Computed values

With DSH, we obtain for a substitutional Ga impurity at the In site (Ga_In) in TaInO4 (Pnc2) (1 of 4 replaced) a calculated largest gap near E_F of 6.244 eV and a calculated HOMO-LUMO gap of 6.244 eV.
With HISS, we obtain for a neutral Sc vacancy (next to 2 I and 4 S) in a sheet of Sc2S2BrI (36-atom cell) a calculated largest gap near E_F of 2.000 eV, a net spin magnetisation per cell of 1 μB and a highest spin moment of any atom of 0.481 μB.